DFT results

Q: What does DFT (r2SCAN) give for Ni3SrAs2 in C2/m?
A: The electron occupation of the 3d subshell per nickel atom is 8.9, the occupied Ni 3d band centre relative to E_F is -1.98 eV, the electron occupation of the 4s subshell per arsenic atom is 1.7, the occupied As 4s band centre relative to E_F is -11.94 eV, the electron occupation of the 4p subshell per arsenic atom is 4.1 and the occupied As 4p band centre relative to E_F is -4.17 eV.

Q: What does DFT (r2SCAN) give for ScCuEuSeS2 in Cmcm?
A: The electron occupation of the 5d subshell per europium atom is 1.4, the electron occupation of the 4f subshell per europium atom is 6.9, the occupied Eu 4f band center relative to the valence band maximum is -0.14 eV, the electron occupation of the 3d subshell per copper atom is 9.7, the occupied Cu 3d band center relative to the valence band maximum is -3.25 eV and the electron occupation of the 3d subshell per scandium atom is 1.7.

Q: What does DFT (r2SCAN) give for MnMoSc in Imma?
A: The electron occupation of the 3d subshell per scandium atom is 1.8, the occupied Sc 3d band centre relative to E_F is -1.41 eV, the electron occupation of the 4d subshell per molybdenum atom is 5.6, the occupied Mo 4d band centre relative to E_F is -2.03 eV, the electron occupation of the 3d subshell per manganese atom is 5.7 and the occupied Mn 3d band centre relative to E_F is -2.15 eV.

Task: estimate the r2SCAN+U result for AlFe2YSr2O7 in Ima2.
Answer: electron occupation of the 4d subshell per yttrium atom 1.2, occupied Y 4d band center relative to the valence band maximum -4.20 eV, electron occupation of the 3d subshell per iron atom 6.2, occupied Fe 3d band center relative to the valence band maximum -3.71 eV, electron occupation of the 3p subshell per aluminum atom 0.7 and occupied Al 3p band center relative to the valence band maximum -5.17 eV

Q: What does r2SCAN+rVV10 give for La2PSe in Pmmn?
A: The electron occupation of the 5d subshell per lanthanum atom is 2.0, the electron occupation of the 4f subshell per lanthanum atom is 0.2, the occupied La 4f band centre relative to E_F is -2.46 eV, the electron occupation of the 3p subshell per phosphorus atom is 3.8, the occupied P 3p band centre relative to E_F is -2.63 eV and the electron occupation of the 4p subshell per selenium atom is 4.5.

Q: What does DFT (r2SCAN) give for MoMgCa2O6 in C2/m?
A: The electron occupation of the 4d subshell per molybdenum atom is 3.3, the occupied Mo 4d band center relative to the valence band maximum is -4.21 eV, the electron occupation of the 2p subshell per oxygen atom is 5.1 and the occupied O 2p band center relative to the valence band maximum is -1.97 eV.

Q: What does DFT (r2SCAN) give for Ir2Mg3Ca2 in C2/m?
A: The electron occupation of the 5d subshell per iridium atom is 8.8 and the occupied Ir 5d band centre relative to E_F is -1.98 eV.

Task: estimate the DFT (r2SCAN) result for Ga2AgSc8 in C2/m.
Answer: electron occupation of the 3d subshell per scandium atom 1.8, occupied Sc 3d band centre relative to E_F -1.12 eV, electron occupation of the 4d subshell per silver atom 9.7, occupied Ag 4d band centre relative to E_F -5.51 eV, electron occupation of the 4s subshell per gallium atom 1.3 and occupied Ga 4s band centre relative to E_F -6.61 eV